Computed values

| formula | system | functional | average length of the bonds undergoing the stretching vibration [Å] | interatomic force constant along the bond axis, from the Cartesian Hessian [eV/Å²] |
|---|---|---|---|---|
| Q³ α-cristobalite SiO₂(101) surface (4.9 SiOH nm⁻²) | band of the symmetric C-H stretch of CH3 bonded to Si (3 modes per cell) at the reacting site before the step O-SiMe3* + Al2Me6 → O-Al2Me5* + SiMe4 (earlier: SiMe3(NMe2) binds at O-H and loses NMe2 as HNMe2), 1.6 nm² supercell | r2SCAN+rVV10 | 1.095 | 30.0 |